Calculated properties

amorphous oxide of In and Ga in the atomic ratio 1:1, O atom (bonded to 1 In and 1 Ga; to 2 In and 1 Ga without the defect; 3.52 Å from the defect) at an O vacancy (charge 0; the missing O was bonded to 4 In; nearest metals In at 1.7 Å, In at 2.1 Å, In at 2.5 Å, In at 2.6 Å and Ga at 3.8 Å)
functional: r²SCAN
remark: such values missed their lab check; a learned potential made the glass; includes a lasting rearrangement of the glass
quadrupole coupling C_Q of ¹⁷O: -4.92 MHz
field-gradient asymmetry η: 0.68

InGaZnO4 with an amorphous structure, O atom (bonded to 3 Ga; 2.72 Å from the defect) at an O vacancy (charge +2; the missing O was bonded to 1 In and 2 Ga; nearest metals In at 2.1 Å, Ga at 2.6 Å, Ga at 2.7 Å, Ga at 2.8 Å and Zn at 3.0 Å)
functional: LAK on r2SCAN geometries
remark: such values missed their lab check; a learned potential made the glass; includes a lasting rearrangement of the glass
quadrupole coupling C_Q of ¹⁷O: 4.54 MHz